First-principles data

At the r2SCAN meta-GGA level, substitutional copper on the silicon site in andalusite (Al$_2$SiO$_5$) (substituted fraction x = 1/4) shows a substitutional energy of 10.12 eV.
At the HSE06 hybrid DFT level, substitutional boron on the silicon site in thortveitite-type In$_2$Si$_2$O$_7$ (substituted fraction x = 1/8) shows a substitutional energy of 4.37 eV.
According to r2SCAN meta-GGA, substitutional manganese on the copper site in Sr$_2$Cu$_2$SSeF$_2$ (P4mm, #99) (substituted fraction x = 1/8) has a substitutional energy of 0.53 eV.
At the DFT (PBEsol) level, substitutional gallium on the tin site in Pd-Au-Sn compound Pd$_8$AuSn$_2$ (P$\bar{1}$, #2) (substituted fraction x = 1/6) shows a substitutional energy of -0.07 eV.
According to HSE06 hybrid DFT, substitutional selenium on the tellurium site (next to 2 Hg and 2 Mg) in magnesium mercury telluride MgHg$_2$Te$_3$ (Cm, #8) (substituted fraction x = 1/18) (remark: doubtful: it includes the strain energy of another functional's geometry) has a substitutional energy of -0.33 eV.
According to HSE06 hybrid DFT, Te substituting for P in Ca5SbP2 (Fmmm) (1 in 8) has a substitutional energy of -0.11 eV.
According to DFT-LDA, substitutional lead on the magnesium site in Ba-Ca-Mg-Sn compound BaCa$_2$Mg$_2$Sn$_2$ (R$\bar{3}$m, #166) (substituted fraction x = 1/8) (remark: doubtful: it includes the strain energy of another functional's geometry) has a substitutional energy of 0.33 eV.
According to mBEEF, Li substituting for Mg in MgAs2 (I4122) (1 in 16) (remark: doubtful: it includes the strain energy of another functional's geometry) has a substitutional energy of 1.05 eV.
According to DFT (PBEsol), substitutional lithium on the silver site (site 3 of 4) in Pt-Ag compound Pt$_3$Ag$_2$ (P1, #1) (substituted fraction x = 1/12) has a substitutional energy of -1.20 eV.
According to HSE06 hybrid DFT, substitutional bismuth on the niobium site in niobium sulfide NbS (P$\bar{3}$m1, #164) (substituted fraction x = 1/18) has a substitutional energy of 4.61 eV.
At the WC level, Zn substituting for Ga (site 1 of 3) in Ca3Ga5 (P21/m) (1 in 20) (remark: doubtful: it includes the strain energy of another functional's geometry) shows a substitutional energy of 0.63 eV.
According to HSE06 hybrid DFT, Te substituting for Sb in Sr2SbBr (R-3m) (1 in 7) (remark: doubtful: it includes the strain energy of another functional's geometry) has a substitutional energy of -0.48 eV.
At the r2SCAN meta-GGA level, substitutional nickel on the iron site in Fe-Pd compound FePd$_3$ (I4/mmm, #139) (substituted fraction x = 1/8) shows a substitutional energy of 0.66 eV.
At the DFT (PBEsol) level, substitutional mercury on the cadmium site (site 1 of 3) in Cd$_6$S$_5$Se (P$\bar{4}$m2, #115) (substituted fraction x = 1/12) shows a substitutional energy of 0.90 eV.
At the r2SCAN meta-GGA level, substitutional lead on the aluminum site in elpasolite Rb$_2$NaAlF$_6$ (substituted fraction x = 1/4) (remark: doubtful: two programs disagree under PBEsol) shows a substitutional energy of 8.30 eV.
According to DFT (PBEsol), Pt substituting for Ag in AgTaS3 (Cmcm) (1 in 6) has a substitutional energy of 0.88 eV.